1. ferroelectric o-phase (Pca21) Hf0.5Zr0.5O2 (111) layer between two grounded Ru (0001) contacts, 6 cation planes thick, ordered alloy, hcp Ru strained to fit the film, abrupt single-domain model, polarization counted from cubic fluorite, with 1/2 H added for each outermost cation at its top interface, polarized toward the top interface, at the interface that the polarization points toward: r2SCAN+rVV10 (remark: not checked against measurements) interfacial H–Ru contact density (H in the film, Ru in the electrode) 4.4 per nm², closest H(film)···Ru(electrode) contact 1.66 Å, ⟨d⟩ of H(film)–Ru(electrode) contacts 1.66 Å, interfacial O–Ru contact density (O in the film, Ru in the electrode) 6.6 per nm², closest O(film)···Ru(electrode) contact 2.06 Å, ⟨d⟩ of O(film)–Ru(electrode) contacts 2.12 Å